[r²SCAN] AlCo4Ga3 (R-3m): cell length a = 4.014 Å, length of lattice vector c = 19.66 Å, ρ = 8.566 g cm⁻³, mean nearest-neighbour distance = 2.447 Å, shortest Co–neighbor distance in the first coordination shell = 2.438 Å, largest Co–ligand distance in the first coordination shell = 2.480 Å
[r²SCAN] BaBi2S6 (P-31m): ΔE_f = -0.44 eV/atom
[GGA-PBEsol] AgCl6Mo (R-3): elastic constant C13 = 16.56 GPa, elastic constant C33 = 50.09 GPa, elastic constant C44 = 10.51 GPa, largest atomic spin magnetic moment = 0.743 Bohr magnetons, Hill-averaged Poisson ratio = 0.299, aggregate compressional wave velocity V_P = 3.220 km/s
[GGA-PBEsol] Al5Co4Mo (P4/mmm): volume = 12.0 A^3/atom